{"formula": "Ag2In3(0001) slab", "sg": "P-3m1", "case": "17.5 Å thick layer", "xc": "r²SCAN", "surface energy σ [J/m²]": 0.42}